DFT results

With HSE06 hybrid DFT, we obtain for a substitutional Sn atom in face-centered cubic nickel (1/27 substitution) (remark: doubtful: the cells may be in different spin or electronic states, so their differences needn't come from the stated change) a mean density of states in a window of roughly ±0.4 eV centred on E$_F$ of 0.318 states/eV per atom, a near-E$_F$ spin polarization of -20.14 %, a cell spin magnetic moment of 22.61 μB and a highest spin moment of any atom of 1.093 μB.
With r2SCAN meta-GGA, we obtain for Ti$_4$Ni$_4$Ge$_3$Si$_5$ in Pm, monoclinic a mean density of states in a window of roughly ±0.4 eV centred on E$_F$ of 0.594 states/eV per atom.
Calculations on a substitutional Nb impurity at the Ta site (next to 13 Ta and 1 Te) in a sheet of Ta$_5$Te$_2$ (1/20 substitution) with r2SCAN+SOC yield a mean density of states in a window of roughly ±0.4 eV centred on E$_F$ of 0.645 states/eV per atom.
Calculations on Magnéli phase Ti$_6$O$_{11}$ in P-1, triclinic with DFT (PBEsol) yield a mean density of states in a window of roughly ±0.4 eV centred on E$_F$ of 0.520 states/eV per atom, a near-E$_F$ spin polarization of 14.51 % and a highest spin moment of any atom of 0.250 μB.
With DFT (PBEsol), we obtain for a neutral H interstitial defect in Y$_3$PtPd$_2$In$_3$ in P31m, trigonal (27-site supercell) a mean density of states in a window of roughly ±0.4 eV centred on E$_F$ of 0.595 states/eV per atom.
Calculations on YNiGa$_2$ in Cmcm, orthorhombic with HSE06 hybrid DFT yield a mean density of states in a window of roughly ±0.4 eV centred on E$_F$ of 0.335 states/eV per atom.
Calculations on a neutral vacant Nb site in NbRu$_3$Al$_2$ in P4/mmm, tetragonal (24-site supercell) with r2SCAN meta-GGA (remark: doubtful) yield a mean density of states in a window of roughly ±0.4 eV centred on E$_F$ of 0.688 states/eV per atom.
Calculations on NiCu$_3$Al$_2$ in P3m1, trigonal with MGGAC yield a mean density of states in a window of roughly ±0.4 eV centred on E$_F$ of 0.477 states/eV per atom.
Calculations on Sn substituting for Zr in Zr2S in P63/mmc (1 in 16) with r2SCAN meta-GGA yield a mean density of states in a window of roughly ±0.4 eV centred on E$_F$ of 0.473 states/eV per atom.
Calculations on a substitutional Mg impurity at the Pt site in A15 Nb$_3$Pt (1/8 substitution) with r2SCAN meta-GGA yield a mean density of states in a window of roughly ±0.4 eV centred on E$_F$ of 0.965 states/eV per atom.
With DFT (PBEsol), we obtain for a neutral vacant Pt site (site 2 of 4) in Ti$_2$Pt$_9$Zn in P4/mmm, tetragonal (24-site supercell) a mean density of states in a window of roughly ±0.4 eV centred on E$_F$ of 0.509 states/eV per atom.
With rev-vdW-DF2, we obtain for a neutral vacant Ag site (next to 2 Ag, 9 Al and 1 Cu) in Ag$_2$CuAl$_4$ in Imm2, orthorhombic (35-site supercell) a mean density of states in a window of roughly ±0.4 eV centred on E$_F$ of 0.340 states/eV per atom.
With r2SCAN meta-GGA, we obtain for a neutral vacant Nb site (8-fold site) in Nb$_3$Ru$_5$B$_2$ in P4/mbm, tetragonal (40-site supercell) a mean density of states in a window of roughly ±0.4 eV centred on E$_F$ of 0.422 states/eV per atom.
With r2SCAN+SOC, we obtain for a neutral vacant Al site (site 2 of 3) in Ba$_2$MgGa$_3$Al$_4$ in P-4m2, tetragonal (30-site supercell) a mean density of states in a window of roughly ±0.4 eV centred on E$_F$ of 0.284 states/eV per atom.
With DFT (PBEsol), we obtain for a substitutional Ga impurity at the Pt site (site 2 of 2) in Pt$_3$Ni$_5$ in C2/m, monoclinic (1/9 substitution) a mean density of states in a window of roughly ±0.4 eV centred on E$_F$ of 1.419 states/eV per atom, a near-E$_F$ spin polarization of -49.04 %, a cell spin magnetic moment of 10.97 μB and a highest spin moment of any atom of 0.725 μB.
With r2SCAN meta-GGA, we obtain for a substitutional Cd impurity at the In site in Sc$_2$InAlC in P4/mmm, tetragonal (1/6 substitution) a mean density of states in a window of roughly ±0.4 eV centred on E$_F$ of 0.281 states/eV per atom.
Calculations on a neutral Ge-on-Si antisite in Sc3Ni4Ge2Si2 in Immm (33-atom cell) with DFT-LDA yield a mean density of states in a window of roughly ±0.4 eV centred on E$_F$ of 0.533 states/eV per atom.
With DFT (PBEsol), we obtain for Ba$_4$Ge$_2$O in P2$_1$/m, monoclinic a mean density of states in a window of roughly ±0.4 eV centred on E$_F$ of 0.388 states/eV per atom.
Calculations on a neutral vacant Nb site (next to 2 Ge, 2 Nb, 6 Si and 2 Ti) in Ti$_4$Nb$_4$Si$_5$Ge$_3$ in Pm, monoclinic (32-site supercell) with DFT (PBEsol) yield a mean density of states in a window of roughly ±0.4 eV centred on E$_F$ of 0.622 states/eV per atom.
With MS1, we obtain for MgTi$_4$InN$_2$ in P-6m2, hexagonal a mean density of states in a window of roughly ±0.4 eV centred on E$_F$ of 0.522 states/eV per atom.
With DFT (PBEsol), we obtain for Ag$_5$In$_4$ in P-1, triclinic a mean density of states in a window of roughly ±0.4 eV centred on E$_F$ of 0.326 states/eV per atom.
With r2SCAN meta-GGA, we obtain for TiIrAl$_5$ in P4/mmm, tetragonal a mean density of states in a window of roughly ±0.4 eV centred on E$_F$ of 0.392 states/eV per atom.
Calculations on Y$_8$ZnAl$_2$ in P-1, triclinic with r2SCAN+SOC yield a mean density of states in a window of roughly ±0.4 eV centred on E$_F$ of 0.961 states/eV per atom.
With rev-vdW-DF2, we obtain for a neutral vacant Mg site in MgRh$_2$Si in Cmcm, orthorhombic (24-site supercell) a mean density of states in a window of roughly ±0.4 eV centred on E$_F$ of 0.574 states/eV per atom.